## PbSi₅C₅Sn [P3m1, no. 156], -0.8% biaxial strain parallel to (0001)
rev-vdW-DF2 results
relative change in the (0001) interplanar spacing: 0.111 %

## WTi₄C₅ [R3̄m, no. 166], -2.25% biaxial strain parallel to (0001)
DFT-PBEsol results
relative change in the (0001) interplanar spacing: 1.411 %

## SnZrO₃ [R3m, no. 160], +0.5% biaxial strain parallel to (0001)
DFT-PBEsol results
relative change in the (0001) interplanar spacing: -0.560 %

## wurtzite gallium phosphide, +0.75% biaxial strain parallel to (0001)
DFT-PBE results
relative change in the (0001) interplanar spacing: -0.256 %

## SnGe2Se3 [P-3m1], -0.5% biaxial strain in the (0001) plane
DFT-PBE results
relative change in the (0001) interplanar spacing: 0.424 %

## PdNi₃In₂ [P6̄m2, no. 187], -1.5% biaxial strain parallel to (0001)
DFT-PBEsol results
relative change in the (0001) interplanar spacing: 1.014 %

## ordered Sn₀.₅Ge₀.₅ [R3m, no. 160], +0.8% biaxial strain parallel to (0001)
DFT-PBEsol results
relative change in the (0001) interplanar spacing: -0.470 %

## Cu₆GaBi [P6̄m2, no. 187], -1% biaxial strain parallel to (0001)
DFT-PBE results
relative change in the (0001) interplanar spacing: 1.269 %

## Li₂AuAgSn₂ [P6̄m2, no. 187], -1% biaxial strain parallel to (0001)
DFT (LDA) results
relative change in the (0001) interplanar spacing: 0.382 %

## SnMoS₂Se₂ [P3m1, no. 156], +0.75% biaxial strain parallel to (0001)
r²SCAN+rVV10 results
relative change in the (0001) interplanar spacing: -0.491 %

## Cr₄ZnSiC₂ [P6̄m2, no. 187], -1.6% biaxial strain parallel to (0001)
DFT-PBEsol results
relative change in the (0001) interplanar spacing: 1.304 %

## ZnTe [P63mc], +2% biaxial strain in the (0001) plane
DFT-PBEsol results
relative change in the (0001) interplanar spacing: -1.098 %